Computed values

With DFT (r2SCAN), we obtain for Ti3MoGa2 (Cmmm) a density of states within about 0.2 eV of the Fermi level of 0.355 states/eV per atom, a shear modulus (Hill average) of 72.71 GPa, a Young's modulus (Hill average) of 187.5 GPa, a Poisson's ratio (Hill average) of 0.290, a longitudinal speed of sound in a polycrystal of 6.041 km/s and a transverse speed of sound in a polycrystal of 3.287 km/s.